Simulation summary

According to r2SCANh, BeZnP4 (space group P212121, no. 19) (remark: without LO-TO splitting) has a highest-frequency Γ mode without LO–TO splitting of 598 1/cm.

According to r2SCANh, of the electrons alone, at long wavelengths, Ag7HgZrNb7O24 (space group R3, no. 146) has an index of refraction of 2.348 and a double refraction of 0.097.

At the r²SCAN level, TiTaReOs(01-18) surface (space group R-3m, no. 166) shows an E_vac − EF of 4.81 eV.

According to r²SCAN, Zr8Ta3SbO26(100) surface (space group P1, no. 1) has a γ_surf of 1.20 J/m^2.